r²SCAN run on PdPtSi (space group P4/nmm) finished: volume = 15.4 Å³ per atom
TPSS run on MnPtCoSn (space group F4̄3m) finished: volume = 15.1 Å³ per atom
MACE-MPA-0+D3(BJ) (machine-learned potential) run on GeI₃ (space group R3̄), at 4 GPa finished: volume = 32.7 Å³ per atom
LDA run on Ti₃Ru (space group Fm3̄m) (remark: doubtful) finished: volume = 14.5 Å³ per atom
PBEsol run on V4Mo3Ru2 (space group P-3m1), at 2 GPa finished: volume = 13.6 Å³ per atom
PET-MAD-S 1.6 (machine-learned potential) run on MoRu₄Al₃ (space group Cmmm) finished: volume = 13.7 Å³ per atom
PET-MAD-S 1.6 (machine-learned potential) run on BaNaBiTe₃ (space group P2₁/m) finished: volume = 35.5 Å³ per atom
PBEsol run on AlGa₃P₄ (space group P3m1) finished: volume = 20.2 Å³ per atom